First-principles data

- SnGeSi2O8 (space group C2), neutral O vacancy (site 3 of 4), 24-atom cell, from the pure elements: r2SCAN+D3(BJ) (remark: doubtful: it includes the strain energy of another functional's geometry) ΔE_f 4.21 eV
- niningerite (magnesium sulphide), (001) facet, film thickness 10.4 Å: DFT (LDA) (remark: doubtful: it includes the strain energy of another functional's geometry) E_surf 0.60 J m-2
- Sr3CrN3 (space group P63/m): SevenNet-0 (machine-learned potential) E_f -0.90 eV per atom
- MnS (manganese(II) sulfide) (space group R-3m): DFT-PBE calculated largest energy gap near the Fermi level 0.491 eV, calculated highest occupied to lowest unoccupied eigenvalue gap 0.491 eV
- rock-salt tantalum monocarbide, (110) facet, film thickness 15.7 Å: revPBE mean density of states in a window of roughly ±0.2 eV centred on E_F 0.336 states/eV per atom
- GaAlO3 (space group R3c), (11-20) facet, film thickness 4.9 Å: PBE+D3(BJ) VBM depth below vacuum 6.72 eV
- Ga3AlSb4 (space group Cm), (010) facet, film thickness 10.8 Å: HSE03 VBM depth below vacuum 4.88 eV
- Zn2SnGeO6 (space group C2/m): DFT (LDA) V/N 11.2 Å³ per atom